Computed values

## SrCo2Al3 [P6/mmm]
SevenNet-l3i5 (machine-learned potential) results
Voigt–Reuss–Hill shear modulus: 35.45 GPa
E_Hill: 93.22 GPa
elastic modulus C11: 113.8 GPa
elastic modulus C12: 50.70 GPa
elastic modulus C13: 78.16 GPa
elastic modulus C33: 129.6 GPa

## cubic NbIrGe [F-43m, No. 216], in the NbIrSn lattice
r2SCAN results
calculated band gap Eg: 0.91 eV

## LaZn2Al2 [P4/mmm]
r2SCAN results
wavenumber of the lowest-lying optical phonon at the Brillouin zone centre (negative if imaginary): 128.0 cm^-1
300 K lattice-scattering resistivity in the basal plane: 14.66 μΩ·cm
phonon-limited electrical resistivity ρc at 300 K: 19.59 μΩ·cm
electron-phonon mass enhancement parameter λ: 0.265
electron mean free path at 300 K: 13.74 nm

## monoclinic CGeSi6 [Cm, No. 8]
HISS results
remark: doubtful
calculated band gap Eg: 0.35 eV

## orthorhombic LaNi3Ag2 [Cmmm, No. 65]
MACE-MPA-0 (machine-learned potential) results
incompressibility: 93 GPa

## 2H-WSe2 [P63/mmc], +2.25% shear strain between [1-100] and [11-20]
DD-RSH-CAM+SOC results
calculated band gap Eg: 1.41 eV
measured: unstrained WSe2 (2H, P63/mmc): band gap = 1.2 eV (bulk, indirect)

## orthorhombic InAl3N4 [Amm2, No. 38], +3% equibiaxial strain in (001)
PET-OMAD-S (machine-learned potential) results
average volume per atom: 11.9 Å3/atom

## orthorhombic BaO4Br2 [Ccce, No. 68]
r²SCAN+D3(BJ) results
formation enthalpy: -0.95 eV/atom